With PBE0, we obtain for LiFeF4 (I41md) a formation energy of -2.82 eV atom⁻¹. Calculations on CH<sub>3</sub>BF<sub>2</sub> (P2<sub>1</sub>/m, no. 11) with r2SCAN+D4 yield a formation energy of -1.29 eV atom⁻¹. With DFT (r2SCAN), we obtain for La<sub>2</sub>MgReO<sub>6</sub> (P2<sub>1</sub>/c, no. 14) a formation energy of -2.96 eV atom⁻¹. Calculations on Sc<sub>2</sub>B<sub>3</sub>C<sub>5</sub> (Pmc2<sub>1</sub>, no. 26) with DFT-PBE yield a formation energy of -0.41 eV atom⁻¹.